a free-standing (011) film of 8 cation layers cut from polar orthorhombic (Pca21) ZrO2, polar axis c, at -3% biaxial strain, with 1 × (OH⁻ added on the positive face and H⁺ added on the negative face) per 36 Å² cell | one-shot HSE06 on r2SCAN+rVV10 orbitals and geometries (remark: not checked against measurements; the bare film is only metastable; it may have no barrier to the lower form; only metastable) | energy of reaction of the pristine film with H$_2$O, per charge pair formed on its faces (negative if exothermic) -4.021 eV
freestanding Hf$_{0.5}$Zr$_{0.5}$O$_2$ membrane with (011) faces and 8 cation layers, derived from the polar oIII polymorph (Pca2_1), polar axis c, Hf and Zr in alternate planes, with 1 × (O added as a peroxide) on each face per 37 Å² cell, faces named by its polarization as cut | r2SCAN on r2SCAN+rVV10 geometries (remark: not checked against measurements; the film left that phase as it relaxed, and what it became depends on the search; the bare film is only metastable) | adsorption energy per O atom as peroxide, relative to the bare film and O$_2$ (negative if favorable) -0.757 eV
free-standing (101) slab of tetragonal (P42/nmc) HfO$_2$ with 5 cation layers, 1 adsorbed H$_2$O per face per 45 Å² surface unit cell, indices based on a 3.6 × 3.6 × 5.2 Å unit cell | one-shot HSE06 on r2SCAN+rVV10 orbitals and geometries (remark: the same calculation in r2SCAN+rVV10 missed its lab check; the bare film is only metastable) | energy of adsorption on the initially bare film, per H$_2$O (negative when energetically favoured) -1.664 eV